glassy HfO2, reaction Hf-O + HBr → Hf-Br + H-O of one molecule with one Hf-O bond, product side, one reacting bond of 2.21 Å picked for a low-energy TS, attacked Hf centre bearing 7 O, departing O bearing 3 Hf at 93° and 122° to the reacting bond
functional: r2SCAN+rVV10
remark: a learned potential made the glass; other bonds change too; the molecule splits at another bond first; the attacked bond doesn't fully break
r(Hf_attacked–O_leaving): 2.23 Å
Hf–Br_mol distance at the attacked Hf: 3.01 Å
separation of the migrating hydrogen from the molecule-derived bromine: 1.90 Å
distance of the transferred hydrogen atom from the leaving oxygen atom: 0.99 Å